DFT results

## diamond cubic Si [Fd-3m], Au on Si's site next to N on Si's site, net spin 2 μB at charge 0 and 1 μB at charge -1
hybrid DFT (HSE06) results
remark: the spin is unsure; from an extrapolated curve; such barriers missed their lab check, and real ones can be far lower
classical capture barrier from the configuration-coordinate curves (electron capture at charge 0): 0.13 eV
classical capture barrier from the configuration-coordinate curves (hole capture at charge -1): 0.52 eV